crystal, case, method, remark, shortest Ga-O bond distance [Å], largest bond length d(Ga–O) [Å], distance from surface Ga to the bonded N atom of the adsorbate [Å]
OH-terminated amorphous InGaZnO4 (6.9 OH nm⁻²), "surface Ga atom (bonded to 4 O, and to N of the adsorbate; 0.7 Å below the adsorbate-free surface's top heavy atom) beside intact adsorbed HfCp(NMe2)3, surface concentration Γ = 0.86 nm⁻²", r²SCAN+rVV10, "one small patch, and a learned potential made the glass; the surface is metastable, as it has a lower form", 1.87, 2.01, 1.99